Simulation summary

According to harmonic transition-state theory on rev-vdW-DF2, SiIN(CH$_{3}$)$_{2}$* → SiN(CH$_{3}$)$_{2}$* + I* on the Si/Ti-terminated C54-TiSi$_{2}$(131) surface (lattice parameters a < b < c) (remark: this method missed its lab check on barriers; a bond is so stretched that an adsorbate may be little more than its pieces; the barrier may be far too high, as the path may not begin at the reactant's lowest pose; the path may not begin at the reactant's pose; the saddle is mainly another motion than the bond's breaking) has a log10(k$_{f}$/s⁻¹) at 200 °C of -0.4, a log10(k$_{f}$/s⁻¹) at 300 °C of 1.9 and a log10(k$_{f}$/s⁻¹) at 400 °C of 3.4.
At the harmonic transition-state theory on rev-vdW-DF2 level, the CCHCHO + O → CCHCO + OH reaction with all species adsorbed on Cu(111) (remark: this method missed its lab check on barriers) shows a log₁₀(k$_{1}$/s⁻¹), forward step, per site with θ = 1 for each adsorbed reactant, T = 200 °C of 3.3, a log₁₀(k$_{1}$/s⁻¹), forward step, per site with θ = 1 for each adsorbed reactant, T = 300 °C of 5.2, a log₁₀(k$_{1}$/s⁻¹), forward step, per site with θ = 1 for each adsorbed reactant, T = 400 °C of 6.6 and a 300 °C reverse rate constant per site at unit coverages, log10(k/s⁻¹) of 5.7.
According to harmonic transition-state theory on optB88-vdW//rev-vdW-DF2, the Ir(CH$_{2}$CHCHCH$_{2}$) + O → Ir(CH$_{2}$CHCCH$_{2}$) + OH reaction with all species adsorbed on Ir(211) (remark: the same calculation in rev-vdW-DF2 missed its lab check on barriers) has a log₁₀(k$_{1}$/s⁻¹), forward step, per site with θ = 1 for each adsorbed reactant, T = 200 °C of -6.0, a log₁₀(k$_{1}$/s⁻¹), forward step, per site with θ = 1 for each adsorbed reactant, T = 300 °C of -2.6, a log₁₀(k$_{1}$/s⁻¹), forward step, per site with θ = 1 for each adsorbed reactant, T = 400 °C of -0.3 and a 300 °C reverse rate constant per site at unit coverages, log10(k/s⁻¹) of 1.7.
According to harmonic transition-state theory on optB88-vdW//rev-vdW-DF2, the reaction Mo(cyclo[CCHCHCHCH])* → Mo* + cyclo[CCHCHCHCH]* on Si-terminated tetragonal MoSi2(112) (remark: the same calculation in rev-vdW-DF2 missed its lab check on barriers) has a log10(k$_{f}$/s⁻¹) at 200 °C of -16.5, a log10(k$_{f}$/s⁻¹) at 300 °C of -11.1, a log10(k$_{f}$/s⁻¹) at 400 °C of -7.3 and a 300 °C reverse rate constant per site at unit coverages, log10(k/s⁻¹) of 6.3.
According to harmonic transition-state theory on optB88-vdW//rev-vdW-DF2, CH$_{3}$* dissociation to CH$_{2}$* + H* on the TiN(100) surface exposing both N and Ti (remark: the same calculation in rev-vdW-DF2 missed its lab check on barriers; a much lower path may exist) has a log10(k$_{f}$/s⁻¹) at 200 °C of -10.3, a log10(k$_{f}$/s⁻¹) at 300 °C of -6.4, a log10(k$_{f}$/s⁻¹) at 400 °C of -3.7 and a 300 °C reverse rate constant per site at unit coverages, log10(k/s⁻¹) of 7.5.
According to harmonic transition-state theory on r²SCAN+rVV10//rev-vdW-DF2, the reaction CN* → C* + N* on Ru(10-11) (remark: the same calculation in rev-vdW-DF2 missed its lab check on barriers) has a log10(k$_{f}$/s⁻¹) at 200 °C of 0.6, a log10(k$_{f}$/s⁻¹) at 300 °C of 2.8, a log10(k$_{f}$/s⁻¹) at 400 °C of 4.4 and a 300 °C reverse rate constant per site at unit coverages, log10(k/s⁻¹) of -6.6.
According to harmonic transition-state theory on RPBE//rev-vdW-DF2, the WHOCl$_{3}$ + H → WOCl$_{3}$ + H$_{2}$ reaction with all species adsorbed on W(110) (remark: the barrier may be far too high, as the path may not begin at the reactant's lowest pose; only an estimate, as no saddle converged) has a log₁₀(k$_{1}$/s⁻¹), forward step, per site with θ = 1 for each adsorbed reactant, T = 200 °C of 3.7, a log₁₀(k$_{1}$/s⁻¹), forward step, per site with θ = 1 for each adsorbed reactant, T = 300 °C of 5.4, a log₁₀(k$_{1}$/s⁻¹), forward step, per site with θ = 1 for each adsorbed reactant, T = 400 °C of 6.6 and a 300 °C reverse rate constant per site at unit coverages, log10(k/s⁻¹) of 5.6.
According to harmonic transition-state theory on r²SCAN+rVV10//rev-vdW-DF2, the CH$_{3}$C(CH)(CH$_{3}$)NH$_{2}$ + O → CH$_{3}$C(C)(CH$_{3}$)NH$_{2}$ + OH reaction with all species adsorbed on Mo(110) (remark: the same calculation in rev-vdW-DF2 missed its lab check on barriers) has a log₁₀(k$_{1}$/s⁻¹), forward step, per site with θ = 1 for each adsorbed reactant, T = 200 °C of 0.0, a log₁₀(k$_{1}$/s⁻¹), forward step, per site with θ = 1 for each adsorbed reactant, T = 300 °C of 2.4, a log₁₀(k$_{1}$/s⁻¹), forward step, per site with θ = 1 for each adsorbed reactant, T = 400 °C of 4.0 and a 300 °C reverse rate constant per site at unit coverages, log10(k/s⁻¹) of 7.1.
According to harmonic transition-state theory on r²SCAN+rVV10//rev-vdW-DF2, Ta(CH$_{3}$)Cl$_{2}$_ads → Ta(CH$_{3}$)Cl_ads + Cl_ads on silicon-terminated TaSi$_{2}$(10$\bar{1}$2) (remark: the same calculation in rev-vdW-DF2 missed its lab check on barriers; the surface itself rearranges) has a log10(k$_{f}$/s⁻¹) at 200 °C of 6.4, a log10(k$_{f}$/s⁻¹) at 300 °C of 7.6 and a log10(k$_{f}$/s⁻¹) at 400 °C of 8.4.
According to harmonic transition-state theory on r²SCAN+rVV10//rev-vdW-DF2, the carbon-depositing step CH$_{3}$C* → CH$_{3}$* + C* on mixed hafnium/nitrogen-terminated HfN(100) (remark: the same calculation in rev-vdW-DF2 missed its lab check on barriers; the program warned about an electronic state) has a log10(k$_{f}$/s⁻¹) at 200 °C of -0.6, a log10(k$_{f}$/s⁻¹) at 300 °C of 1.9, a log10(k$_{f}$/s⁻¹) at 400 °C of 3.6 and a 300 °C reverse rate constant per site at unit coverages, log10(k/s⁻¹) of -3.7.
At the harmonic transition-state theory on optB88-vdW//rev-vdW-DF2 level, the reaction Mo(N(CH3)2)4(NH3)* → Mo(HN(CH3)2)(N(CH3)2)3(NH2)* on Mo/N-terminated β-Mo2N(001) (remark: the same calculation in rev-vdW-DF2 missed its lab check on barriers; only an estimate, as no saddle converged) shows a log10(k$_{f}$/s⁻¹) at 200 °C of 10.0, a log10(k$_{f}$/s⁻¹) at 300 °C of 10.3, a log10(k$_{f}$/s⁻¹) at 400 °C of 10.6 and a decadic logarithm of the backward rate coefficient in s⁻¹ at 300 °C of 1.9.
According to harmonic transition-state theory on r²SCAN+rVV10//rev-vdW-DF2, the decomposition of adsorbed SiIN(C(CH$_{3}$)(NCH$_{3}$))(CH$_{3}$) to adsorbed N,N'-dimethylacetamidinate and adsorbed SiI over the Co/Si-terminated (100) surface of CoSi (Me-amd: N,N'-dimethylacetamidinate) (remark: the same calculation in rev-vdW-DF2 missed its lab check on barriers; an adsorbate has partly split; close to its periodic image, so may depend on the cell's size; the slab's lower magnetic state isn't used) has a log10(k$_{f}$/s⁻¹) at 200 °C of 11.3, a log10(k$_{f}$/s⁻¹) at 300 °C of 11.5 and a log10(k$_{f}$/s⁻¹) at 400 °C of 11.6.
At the harmonic transition-state theory on optB88-vdW//rev-vdW-DF2 level, the reaction Ti(CH3CH(CH2)CH3)I3* + H* → TiI3* + CH3CH(CH3)CH3* on Al-terminated γ-TiAl(110) (remark: the same calculation in rev-vdW-DF2 missed its lab check on barriers; a lower path, on which other bonds change too, may exist) shows a log₁₀(k$_{1}$/s⁻¹), forward step, per site with θ = 1 for each adsorbed reactant, T = 200 °C of -1.8, a log₁₀(k$_{1}$/s⁻¹), forward step, per site with θ = 1 for each adsorbed reactant, T = 300 °C of 1.0, a log₁₀(k$_{1}$/s⁻¹), forward step, per site with θ = 1 for each adsorbed reactant, T = 400 °C of 3.0 and a 300 °C reverse rate constant per site at unit coverages, log10(k/s⁻¹) of -2.1.
According to harmonic transition-state theory on r²SCAN+rVV10//rev-vdW-DF2, Al(C$_{2}$H$_{5}$)Br$_{2}$_ads → Al(C$_{2}$H$_{5}$)Br_ads + Br_ads on aluminum-terminated Al$_{3}$Ta(110) (remark: the same calculation in rev-vdW-DF2 missed its lab check on barriers; no saddle was found on the path) has a log10(k$_{f}$/s⁻¹) at 200 °C of 8.9, a log10(k$_{f}$/s⁻¹) at 300 °C of 9.8, a log10(k$_{f}$/s⁻¹) at 400 °C of 10.5 and a log10 of the reactive sticking probability at 300 °C of 0.0.
According to harmonic transition-state theory on optB88-vdW//rev-vdW-DF2, the decomposition of adsorbed BH$_{2}$N(C(CH$_{3}$)(NCH$_{3}$))(CH$_{3}$) to adsorbed N,N'-dimethylacetamidinate and adsorbed BH$_{2}$ over Ni(111) (Me-amd: N,N'-dimethylacetamidinate) (remark: the same calculation in rev-vdW-DF2 missed its lab check on barriers) has a log10(k$_{f}$/s⁻¹) at 200 °C of 5.0, a log10(k$_{f}$/s⁻¹) at 300 °C of 6.5, a log10(k$_{f}$/s⁻¹) at 400 °C of 7.5, a 300 °C reverse rate constant per site at unit coverages, log10(k/s⁻¹) of 10.0 and a log10 of the reactive sticking probability at 300 °C of 0.0.
According to harmonic transition-state theory on optB88-vdW//rev-vdW-DF2, the reaction MoO2Br* → MoOBr* + O* on Si-terminated Mo3Si(110) (remark: the same calculation in rev-vdW-DF2 missed its lab check on barriers) has a log10(k$_{f}$/s⁻¹) at 200 °C of 5.1, a log10(k$_{f}$/s⁻¹) at 300 °C of 6.5, a log10(k$_{f}$/s⁻¹) at 400 °C of 7.5 and a 300 °C reverse rate constant per site at unit coverages, log10(k/s⁻¹) of 7.4.
At the harmonic transition-state theory on RPBE//rev-vdW-DF2 level, AlF$_{2}$I* dissociation to AlFI* + F* on the IrAl(110) surface exposing both Al and Ir (remark: a pose with a barely broken bond is lower) shows a log10(k$_{f}$/s⁻¹) at 200 °C of 2.7, a log10(k$_{f}$/s⁻¹) at 300 °C of 4.4 and a log10(k$_{f}$/s⁻¹) at 400 °C of 5.7.
At the harmonic transition-state theory on rev-vdW-DF2 level, the reaction Rh(CH2CHCH2)(CO)2* → Rh(CO)2* + CH2CHCH2* on Al/Rh-terminated RhAl(110) (remark: this method missed its lab check on barriers) shows a log10(k$_{f}$/s⁻¹) at 200 °C of 8.6, a log10(k$_{f}$/s⁻¹) at 300 °C of 9.4, a log10(k$_{f}$/s⁻¹) at 400 °C of 10.1, a 300 °C reverse rate constant per site at unit coverages, log10(k/s⁻¹) of 6.2 and a log10 of the reactive sticking probability at 300 °C of 0.0.
According to harmonic transition-state theory on rev-vdW-DF2, RhCl(PF₃)₂(ads) → RhCl(PF₃)(ads) + PF₃(ads) on H-covered Rh(111), initial H coverage 5.1 atoms nm⁻² (1.57 nm² cell) (remark: this method missed its lab check on clean surfaces' barriers; it may split as it lands; may be too fast, as any rise to the separated fragments isn't counted) has a log10(k$_{f}$/s⁻¹) at 200 °C of 9.9, a log10(k$_{f}$/s⁻¹) at 300 °C of 10.4 and a log10(k$_{f}$/s⁻¹) at 400 °C of 10.8.
According to harmonic transition-state theory on r²SCAN+rVV10//rev-vdW-DF2, WO$_{2}$F(a) → WOF(a) + O(a) on the Si-terminated (112) face of the tetragonal polymorph of WSi$_{2}$ (remark: the same calculation in rev-vdW-DF2 missed its lab check on barriers; the saddle has no imaginary mode on a rigid slab; the surface itself rearranges; the barrier may be too low, as DFT didn't follow the whole path) has a log10(k$_{f}$/s⁻¹) at 200 °C of -0.4, a log10(k$_{f}$/s⁻¹) at 300 °C of 1.9 and a log10(k$_{f}$/s⁻¹) at 400 °C of 3.5.
According to harmonic transition-state theory on rev-vdW-DF2, Cu(CH$_{3}$C(O)CHC(CH$_{2}$)O)* → Cu* + CH$_{3}$C(O)CHC(CH$_{2}$)O* on θ-CuAl$_{2}$(001) (Al termination) (remark: this method missed its lab check on barriers) has a log10(k$_{f}$/s⁻¹) at 200 °C of 10.0, a log10(k$_{f}$/s⁻¹) at 300 °C of 10.5 and a log10(k$_{f}$/s⁻¹) at 400 °C of 10.8.
According to harmonic transition-state theory on optB88-vdW//rev-vdW-DF2, SiCl$_{3}$OCH(CH$_{2}$N(CH$_{3}$)$_{2}$)(CH$_{3}$)* → dmap* + SiCl$_{3}$* on Ni-terminated δ-Ni$_{2}$Si(100) (b < a < c) (dmap: 1-dimethylamino-2-propoxide) (remark: the same calculation in rev-vdW-DF2 missed its lab check on barriers; it probably has a faster way to split; DFT didn't follow the whole path) has a log10(k$_{f}$/s⁻¹) at 200 °C of 2.7, a log10(k$_{f}$/s⁻¹) at 300 °C of 4.4, a log10(k$_{f}$/s⁻¹) at 400 °C of 5.6, a 300 °C reverse rate constant per site at unit coverages, log10(k/s⁻¹) of -1.2 and a log10 of the reactive sticking probability at 300 °C of 0.0.
According to harmonic transition-state theory on RPBE//rev-vdW-DF2, the reaction SiH4* + Br* → SiH3* + HBr* on Si-terminated NbSi2(10-12) (remark: the surface itself rearranges; a lower path, on which other bonds change too, may exist; only an estimate, as no saddle converged) has a log₁₀(k$_{1}$/s⁻¹), forward step, per site with θ = 1 for each adsorbed reactant, T = 200 °C of -4.2, a log₁₀(k$_{1}$/s⁻¹), forward step, per site with θ = 1 for each adsorbed reactant, T = 300 °C of -1.1, a log₁₀(k$_{1}$/s⁻¹), forward step, per site with θ = 1 for each adsorbed reactant, T = 400 °C of 1.1 and a 300 °C reverse rate constant per site at unit coverages, log10(k/s⁻¹) of 6.2.
According to harmonic transition-state theory on rev-vdW-DF2, the reaction SiClF2* → SiF2* + Cl* on Si-terminated PtSi(011) (axes b < a < c) (remark: this method missed its lab check on barriers) has a log10(k$_{f}$/s⁻¹) at 200 °C of 9.0, a log10(k$_{f}$/s⁻¹) at 300 °C of 9.6, a log10(k$_{f}$/s⁻¹) at 400 °C of 10.0 and a 300 °C reverse rate constant per site at unit coverages, log10(k/s⁻¹) of 7.0.